rev-vdW-DF2 run on the reaction SiCl3I* → SiCl3* + I* on Si-terminated TiSi(210) (axes b < c < a) (remark: not checked against measurements) finished: reaction energy (each species adsorbed separately) = -1.75 eV
ωB97X-D3(BJ) run on reaction of TaI5 with SiH4 to form Ta(SiH3)I4 and HI in the gas phase finished: Ta-Si distance (new bond in the first product) = 2.61 Å, Ta-Si Mayer bond order (new bond in the first product) = 0.95, Hirshfeld charge on the Ta in the first product = 0.29 e, H-I distance (new bond in the second product) = 1.61 Å, H-I Mayer bond order (new bond in the second product) = 0.99
optB88-vdW//r2SCAN+rVV10 run on a-Al2O3 slab with 7.2 surface OH per nm², MoCl5 adsorbed on a full inhibitor layer of benzenethiol (bound by PhSH + OH* → C6H5S* + H2O; 2.7 per nm²), less one molecule per cell,, 1.11 nm² cell (remark: not checked against measurements; one patch of a glass that a learned potential made; the slab has a lower form) finished: molecular adsorption energy (negative if bound) = -1.83 eV
r2SCAN+rVV10 run on a-Ta2O5, reaction Ta-O + HF → Ta-F + H-O of one molecule with one Ta-O bond, at one 2.01 Å bond picked for a low transition state, with the attacked Ta bonded to 5 O, and the leaving O to 3 Ta at angles of 100° and 141° to the bond, in the product (remark: a learned potential made the glass; the attacked bond doesn't fully break) finished: Bader charge of the attacked Ta = 3.01 e, Bader charge of the leaving O = -1.33 e, Bader charge of the molecule's F = -0.69 e, Bader charge of the transferred H = 0.67 e
harmonic transition-state theory on RPBE//rev-vdW-DF2 run on the reaction CH* → C* + H* on Ru(10-11) finished: log10 of the forward rate constant in s⁻¹ (200 °C) = 4.4, log10 of the forward rate constant in s⁻¹ (300 °C) = 6.0, log10 of the forward rate constant in s⁻¹ (400 °C) = 7.1, log10 of the backward rate constant in s⁻¹ (300 °C, per site at unit coverages) = 4.9
B3LYP-D4/C-PCM run on oxidation of the Si–Si bond in the silicon cluster model SiH2F–SiH3 by aqueous peracetic acid, 3 further explicit waters, etchant at 1 mol/L, multistep oxidation (remark: this method missed its lab check) finished: Gibbs energy rise at 25 °C (between the two points that set ωB97M-V's barrier) = 58.3 kJ/mol
PW6B95-D3(BJ)//ωB97X-D3(BJ) run on gas-phase reaction HF + Si(NH2)(OSiH3)3 → NH3 + SiF(OSiH3)3, second reactant: a molecular model of an amino group on oxide; surface modeled: silicon oxynitride (remark: not checked against measurements) finished: reaction enthalpy at 298 K = -84.6 kJ/mol
LDA run on 4-layer MoSe2 with AbA BaB AcA CaC stacking, sites lettered from the bottom, anions in capitals (remark: not checked against measurements) finished: calculated band gap = 0.83 eV
rev-vdW-DF2//r2SCAN+rVV10 run on Si(111) with one H bonded to every outermost Si atom, etch step (*Si)SiBr3 + Br2(g) → *SiBr + SiBr4(g) (Br2 breaking the last Si-Si back bond), 1.15 nm² cell (remark: not checked against measurements) finished: adsorption energy before reaction (negative if bound) = -0.35 eV, reaction energy (from the separated reactants to the separated products) = -2.15 eV, reaction energy (from the separated reactants to the adsorbed products, before desorption) = -2.44 eV, desorption energy of the gaseous product = 0.29 eV
r2SCAN-D4//ωB97X-D3(BJ) run on gas-phase dissociative electron attachment e⁻ + AlMe2(NHMe) → AlMe(NHMe) + CH3⁻ (remark: not checked against measurements) finished: thermochemical threshold energy at 0 K = 3.41 eV
r2SCAN+rVV10 run on amorphous SiOCN with 11% H (modelled as Si40O40N18C10H14), reaction Si-N + H2 → Si-H + H-N of one molecule with one Si-N bond, lowest found in a search over such bonds (remark: barely checked against measurements; the glass is a bond-switching model; probably about 0.2 eV too low, to judge by coupled cluster on molecules) finished: transition-state energy (relative to the free gas and the empty glass) = 1.77 eV
LAK on r2SCAN geometries run on amorphous InGaZnO4, In atom (bonded to 5 O; 3.55 Å from the defect) at interstitial H (charge -1; as H on metal; nearest metals Zn at 1.7 Å, In at 1.8 Å, Ga at 2.9 Å, Zn at 3.0 Å and In at 3.2 Å) (remark: such values missed their lab check, which had only other elements; a learned potential made the glass; usually not the lowest form at this charge; includes a lasting rearrangement of the glass) finished: quadrupole coupling C_Q of ¹¹⁵In = 244 MHz
HSE06 on r2SCAN geometries run on In-Ga-Zn oxide (amorphous, 4:2:3 metal atomic ratio), In atom (neighbours O at 2.18, 2.18, 2.19, 2.19 and 2.20 Å; H at 1.89 Å; nearest metal Ga at 2.97 Å; 1.89 Å from the defect) at an O vacancy holding two H (charge 0; as two H on metals; the missing O was bonded to 3 In; nearest metals In at 1.9 Å, In at 2.2 Å, In at 2.3 Å, Zn at 2.9 Å and Zn at 3.2 Å) (remark: such values missed their lab check, which had only other elements; a learned potential made the glass; the sign means little, as η is near 1) finished: quadrupole coupling C_Q of ¹¹⁵In = 77 MHz, field-gradient asymmetry η = 0.95
r2SCAN with HSE06 band edges run on zinc-blende GaP, Sb(Ga) center, in the growth that favours it most, with chemical potentials relative to the elements of 0 eV for Sb and -1.05 eV for Ga (remark: the defect may not keep this charge in a larger cell; an unsure finite-size correction; not checked against measurements) finished: formation energy with Fermi level at valence band top (charge -4) = 12.08 eV
rev-vdW-DF2 run on SiBr2N(CH3)2(ads) → N(CH3)2(ads) + SiBr2(ads) on C54-phase TiSi2(111) with Si termination (remark: this method missed its lab check) finished: activation barrier from the adsorbed reactant = 0.66 eV
r2SCAN on HSE06 geometries run on wurtzite AlN [P63mc], B on Al's site next to a vacancy of Al, charge -2, spin 1/2, about C1 symmetry, nucleus: Al with 4 N at 1.88 to 1.94 Å, 1.94 Å from the atom with the most spin (remark: the isotropic part lacks core polarization) finished: isotropic ²⁷Al hyperfine coupling a = -29.5 MHz, axial ²⁷Al hyperfine coupling b (A∥ = a + 2b) = 0.61 MHz